With GGA-PBEsol, we obtain for a Zn-for-Ge substitution (site 3 of 3) in La2Pt3AgGe4 (C222, No. 21) (1 of 12 replaced) a density of states within about 0.4 eV of the Fermi level of 0.482 states/eV per atom.
With r²SCAN, we obtain for Hf substituting for Ti in TiTa2Nb3C3 (R3) (1 in 4) a lattice constant a of 5.400 Å, a lattice constant c of 14.91 Å, a mean distance from the doped site to its 3 nearest neighbours of 2.255 Å and a change in volume per atom of 0.898 %.
Calculations on Ir4Sb4SeS3 (R3, No. 146) with revTPSS yield a calculated band gap of 1.36 eV.
Calculations on an Al-for-Ga substitution in Ga6Ge5 (R-3c, No. 167) (1 of 36 replaced) with r²SCAN yield a substitution energy of -0.04 eV.
With r²SCAN, we obtain for a vanadium-for-S substitution in RbTlS2O8 (R32, No. 155) (1 of 8 replaced) a calculated widest gap near the Fermi level of 2.670 eV and a calculated gap between filled and empty levels of 0.000 eV.
Calculations on a neutral missing Al atom in InGa2AlP4 (P3m1, No. 156) (32-atom host supercell) with HSE12s (remark: doubtful) yield a net spin moment of the cell of 0.500 μB and a largest spin moment on one atom of 0.080 μB.
With SevenNet-l3i5+D3(BJ) (machine-learned potential), we obtain for AlZn2SbO6 (R3, No. 146) a bulk modulus of 193 GPa.
With HSE, we obtain for a (010)-oriented In2PSb surface (Cm, No. 8) (10.9 Å thin film) a surface energy of 0.47 J/m².
With GGA-PBEsol, we obtain for NiTaO4 (I41md, No. 109) a formation energy of -1.95 eV per atom.
Calculations on a neutral missing P atom (site 2 of 4) in InGa6P4As3 (Cm, No. 8) (relative to the pure elements, supercell of 42 atoms) with N12 (remark: doubtful: it includes the strain energy of another functional's geometry) yield a formation energy of 3.57 eV.
With HSE, we obtain for a (101)-oriented Nb2Ru3Al surface (P4/mmm, No. 123) (11.7 Å thin film) a density of states within about 0.2 eV of the Fermi level of 0.306 states/eV per atom.
With DFT-LDA, we obtain for the (100) surface of Li2O (P42/mnm) (10.7 Å film) an electron affinity of 1.29 eV.
Calculations on a neutral missing Ba atom in Ba2GeTe2F2 (P-4m2, No. 115) (28-atom host supercell) with AM05 yield a calculated gap between filled and empty levels of 0.022 eV.
Calculations on YIr2GaSi (P4/nmm, No. 129) with GGA-PBEsol yield a density of states within about 0.2 eV of the Fermi level of 0.566 states/eV per atom, a shear modulus (Hill average) of 52.31 GPa, a Young's modulus (Hill average) of 143.0 GPa, an elastic constant C11 of 228.8 GPa, an elastic constant C12 of 165.6 GPa and an elastic constant C13 of 146.0 GPa.
Calculations on Zn3AsBr2I (Pm, No. 6) with HSEsol yield a calculated widest gap near the Fermi level of 2.262 eV and a calculated gap between filled and empty levels of 2.262 eV.
With DFT-LDA, we obtain for Mn substituting for Co (site 1 of 2) in MgCo (Fd-3m) (1 in 12) (remark: doubtful) a net spin moment of the cell of 1.564 μB.
Calculations on the (100) surface of rutile GeO2 (P42/mnm) (11.1 Å film) with HSE06@PBE yield an electron affinity of 5.82 eV.
With r²SCAN+rVV10, we obtain for the (10-10) surface of YNiSn (P-62m) (12.5 Å film) a work function of 3.36 eV.
With r²SCAN, we obtain for Ga3Al2P3Sb2 (Cm, No. 8) a lattice constant a of 6.992 Å, a lattice constant b of 20.34 Å and a lattice constant c of 4.055 Å.
With r²SCAN, we obtain for an In-for-Co substitution in B2 CoSi (1 of 16 replaced) a lattice constant a of 2.803 Å, a mean distance from the doped site to its 8 nearest neighbours of 2.609 Å and a change in volume per atom of 4.344 %.
Calculations on a C-for-O substitution in Zr6NO (R32, No. 155) (1 of 4 replaced) with r²SCAN (remark: doubtful: a label or description may not fit the structure that was computed) yield a substitution energy of 4.13 eV.
With PBEsol+SOC, we obtain for a (100)-oriented U2Ni2Sn surface (P4/mbm, No. 127) (6.7 Å thin film) a work function of 3.56 eV.
Calculations on a P-for-Si substitution (site 6 of 9) in Sn2Si9C (P3m1, No. 156) (1 of 27 replaced) with HSE yield a density of states within about 0.4 eV of the Fermi level of 0.177 states/eV per atom.
Calculations on Ba4Si2Te5S3 (P1, No. 1) with HSE (remark: doubtful: it includes the strain energy of another functional's geometry) yield an energy of mixing from Ba2SiS4 and Ba2SiTe4 in the Ama2 structure of -18.00 meV/atom.
Calculations on Nb4Cr4CN3 (Amm2, No. 38) with DFT-LDA yield a density of states within about 0.4 eV of the Fermi level of 0.425 states/eV per atom.
Calculations on a Cl-for-O substitution (site 1 of 2) in Na5NpO6 (C2/m, No. 12) (1 of 18 replaced) with GGA-PBEsol (remark: doubtful) yield a substitution energy of 0.74 eV.
With HSE, we obtain for a slab cut parallel to the (001) plane of ThN (~13 Å thick, outermost Th replaced by Zr) a work function of 2.61 eV.
Calculations on P substituting for S (next to 2 Cd and 2 Hg) in Cd2HgZnS4 (P-4m2) (1 in 16) with GGA-PBEsol yield a substitution energy of 1.69 eV.
With GGA-PBEsol, we obtain for a Zn-for-Ga substitution in Sc5Ru4Ga (P4/mmm, No. 123) (1 of 4 replaced) (remark: doubtful) a substitution energy of 0.50 eV.
Calculations on the neutral Rb self-interstitial in double perovskite Rb2NaInF6 (relative to the pure elements, supercell of 30 atoms) with SevenNet-0 (machine-learned potential) yield a formation energy of 1.06 eV.
Calculations on Pb substituting for Ga in Ag2Ga2S3Te (C2) (1 in 8) with GGA-PBEsol (remark: doubtful: the moment doesn't fit the electron count, so bands are partly filled on this k-mesh) yield a net spin moment of the cell of 0.884 μB and a largest spin moment on one atom of 0.122 μB.
Calculations on a Cl-for-O substitution (site 2 of 4) in LaPO4 (P21/c, No. 14) (1 of 16 replaced) with HISS yield a calculated widest gap near the Fermi level of 3.222 eV, a calculated gap between filled and empty levels of 3.222 eV, a net spin moment of the cell of 1 μB and a largest spin moment on one atom of 0.152 μB. Experiment gives undoped LaPO4 (P21/c) a band gap of 8.7 eV.